DFT results

Formula	Space group	Case	Theory	Remark	Result
cubic Ni7Si	Fm-3m	+2.4% uniaxial strain along [111], other dimensions held	r²SCAN	-	magnetic moment 0.46 μB per atom
CaMgCo4	F-43m	-	GGA-PBEsol	-	density of states within about 0.2 eV of the Fermi level 1.222 states/eV per atom; spin polarisation near the Fermi level -73.70 %; largest spin moment on one atom 1.481 μB
Na2BePbP2	P3m1	-2% biaxial strain in the (0001) plane	B1WC	-	calculated band gap 0.81 eV
HgZn3SSe3	Cm	-	LDA	-	electron effective mass 0.07 electron masses
tetragonal Au6NiPd	I4/mmm	+2% biaxial strain in the (001) plane	r²SCAN	-	density of states within about 0.2 eV of the Fermi level 0.387 states/eV per atom; energy relative to the unstrained cell 1.360 meV/atom; mean in-plane stress, positive in tension 0.747 GPa
Mo2ReS4Se2	Cm	-	rev-vdW-DF2	doubtful: the average over energy may be far from the value at the Fermi level itself, and can even change the other way	density of states within about 0.2 eV of the Fermi level 0.579 states/eV per atom
monoclinic WScMg2O6	C2/m	-	r²SCAN	-	mean distance from the W site to its 6 nearest neighbours 1.968 Å
AuAlGeSe4	I-4	-	GGA-PBEsol	-	volume 24.1 Å³ per atom
trigonal Pt3MoSi5	P3m1	-	HSE	-	volume 16.1 Å³ per atom
triclinic Al2GaIn3N6	P1	-	GGA-PBEsol	-	energy relative to the Pm order with 50% unlike pairs 0.059 meV/atom
rhombohedral CuLaF6	R-3m	-	LDA+U	-	largest spin moment on one atom 1.148 μB
orthorhombic Co6WTa5	Immm	-	SevenNet-l3i5 (machine-learned potential)	-	lowest optical phonon at the zone centre (negative if imaginary) -66.11 cm⁻¹